At the optB86b-vdW on r2SCAN geometries level, Mn in solid solution in hexagonal Hf (P6₃/mmc) (remark: the same calculation in r2SCAN missed its lab check on differences between solutes) shows an equilibrium vacancy-mechanism diffusion activation energy Q, measured from its lowest-energy site of 3.20 eV.
According to r²SCAN, Li in solid solution in hexagonal Ti (P6₃/mmc) (remark: this method missed its lab check on differences between solutes; this route is in doubt) has an equilibrium vacancy-mechanism diffusion activation energy Q, measured from its lowest-energy site of 2.74 eV.
At the r²SCAN level, Y in solid solution in cubic Au (Fm3̄m) (remark: this method missed its lab check on differences between solutes) shows an equilibrium vacancy-mechanism diffusion activation energy Q, measured from its lowest-energy site of 0.95 eV.
According to RPBE on r2SCAN geometries, dissolved Sc in Ir (Fm-3m) (remark: the same calculation in r2SCAN missed its lab check on differences between solutes) has an equilibrium vacancy-mechanism diffusion activation energy Q, measured from its lowest-energy site of 3.81 eV.